compound	theory	remark	adsorption energy from the free atom (negative if bound) [eV]
a single B adatom on bare tetragonal W2N(001), of the β-Mo2N type	RPBE	not checked against measurements; the adatom is metastable, as it's lower once it enters or rearranges the surface; the surface is metastable, as it has a lower form	-6.583
a single Ag adatom on Pt(111) under 1.5% of biaxial compression	RPBE	the same calculation in r2SCAN+rVV10 missed its lab check on metal adatoms	-2.057